Formula & System & Functional & Remark & E$_{seg}$ vs. substitutional solute in bulk CoSi$_{2}$ (E$_{seg}$ < 0: segregation favored) [eV] \\
\hline
Si_Co at the Σ3 (112)[1$\bar{1}$0] STGB in fluorite-structured CoSi$_{2}$ & Co-site substitution 1.2 Å off the boundary plane, one antisite per 1.04 nm² of boundary & DFT-r2SCAN & not checked against measurements & -0.11 \\
Co-for-Si substitution at the Si-terminated CoSi$_{2}$(111)/N-terminated TaN(0001) (WC-type) CSL interface & substituting on the most open Si site, one antisite atom per 0.86 nm², matched at 7:12 surface cells, rotated by 10.9°, TaN strained by -2.2% and -2.2% & DFT-r2SCAN & not checked against measurements; an idealized interface, with no sites tried inside the TaN; a lower structure may exist; the clean interface may be only metastable; the antisite atom relaxes over 1 Å off that site & 0.22 \\